Computed values

crystal	symmetry	system	method	result
Nb2AlC MAX phase	-	-	RPBE	D(E) averaged from about 0.2 eV below to about 0.2 eV above E_F 0.404 states/eV per atom
La2CuHfS6	Fm-3m	-	DFT-PBEsol	D(E) averaged from about 0.2 eV below to about 0.2 eV above E_F 0.292 states/eV per atom
Ti5Al2C3 MAX phase	-	+3% biaxial strain in the (0001) plane, other dimensions held	DFT-r2SCAN	D(E) averaged from about 0.2 eV below to about 0.2 eV above E_F 0.299 states/eV per atom; E_strained − E_unstrained 29.15 meV/atom; avg. in-plane stress (+ = tension) 11.25 GPa
CaRu2HfO6	R32	-	revTPSS	D(E) averaged from about 0.2 eV below to about 0.2 eV above E_F 0.443 states/eV per atom; spin polarization near the Fermi level -82.07 %; maximum spin magnetic moment on a single atom 0.744 μ_B